DFT results

| crystal | system | functional | remark | result |
|---|---|---|---|---|
| decomposition of surface-bound HCOOH to surface-bound HCOO and H on Rh(211) with 9.4 coadsorbed CO per nm² | slab cell with a surface area of 1.07 nm² | RPBE//rev-vdW-DF2 | the reactant is unbound in this method, so this means little | intrinsic activation energy of the surface step, from the adsorbed reactant 1.38 eV |
| the reaction Ru(C6H6)(chd)* → Ru(cyclo[CH2CHCHCHCHCH])(C6H6)* + H* on Ru(10-15) precovered with 5.9 NH per nm² | 1.69 nm² cell, chd: 1,3-cyclohexadiene | rev-vdW-DF2 | this method missed its lab check on clean surfaces' barriers; the layer rearranges into a higher form than its reference, and a lower one may exist; the barrier may be far too high, as the path may not begin at the reactant's lowest pose; the search may have missed a lower arrangement of the layer; DFT didn't follow the whole path | intrinsic activation energy of the surface step, from the adsorbed reactant 0.94 eV |
| dissociation of adsorbed CH3OH to adsorbed CH3 and OH on the Ir(111) surface with CO preadsorbed at a coverage of 7.8 nm⁻² | slab cell with a surface area of 1.03 nm² | optB88-vdW//rev-vdW-DF2 | the same calculation in rev-vdW-DF2 missed its lab check on clean surfaces' barriers; the layer rearranges into a higher form than its reference, and a lower one may exist; a lower path, on which other bonds change too, may exist | intrinsic activation energy of the surface step, from the adsorbed reactant 2.19 eV; reverse activation barrier from the separately adsorbed products 1.83 eV; apparent activation energy relative to the gas-phase reactant 1.73 eV; change in transition-state energy from the clean surface, with both energies relative to the gas 0.32 eV |
| Al(CH3)2Cl* → Al(CH3)2* + Cl* on the Al-terminated NiAl(100) surface | - | optB88-vdW//rev-vdW-DF2 | the same calculation in rev-vdW-DF2 missed its lab check; it probably has a faster way to split | intrinsic activation energy of the surface step, from the adsorbed reactant 0.17 eV; apparent activation energy relative to the gas-phase reactant -1.84 eV |
| reaction Mo(N(CH3)2)4* → Mo(N(CH3)2)3* + N(CH3)2* on Mo(110) precovered with 5.7 CH3 per nm² | slab cell with a surface area of 1.75 nm² | rev-vdW-DF2 | this method missed its lab check on clean surfaces' barriers | intrinsic activation energy of the surface step, from the adsorbed reactant 0.51 eV; change in transition-state energy from the clean surface, with both energies relative to the gas 3.83 eV |
| reaction Hf(N(CH3)2)4(NH2)* → Hf(N(CH3)2)3(NH2)* + N(CH3)2* on Hf/N-terminated HfN(100) | - | r2SCAN+rVV10//rev-vdW-DF2 | the same calculation in rev-vdW-DF2 missed its lab check | intrinsic activation energy of the surface step, from the adsorbed reactant 0.73 eV |
| elementary step WOF4* → WF4* + O* on the Si termination of tetragonal WSi2(112) at 6.4 nm⁻² Cl precoverage | slab cell with a surface area of 1.24 nm² | r2SCAN+rVV10//rev-vdW-DF2 | the same calculation in rev-vdW-DF2 missed its lab check on clean surfaces' barriers; the surface itself rearranges; the layer has a lower arrangement that the search missed; the saddle has no imaginary mode on a rigid slab; may include a further rebuilding of the surface | intrinsic activation energy of the surface step, from the adsorbed reactant 1.81 eV |